DFT results

GGA-PBEsol predicts that InTlThF6 [No. 174] (remark: doubtful: the cell and its end members may not have kept one structure) has an enthalpy of mixing ΔH_mix from the P-62m end members ThTl2F6 and ThIn2F6 of -0.106 meV atom⁻¹.